Simulation summary

InGa2AlS6 (C2/c) by SCAN+rVV10 -> mean electron effective mass 0.19 m_e
BaPdIn (C2/m), (001) surface, 11.4 Å film by HISS -> calculated band gap 0.0 eV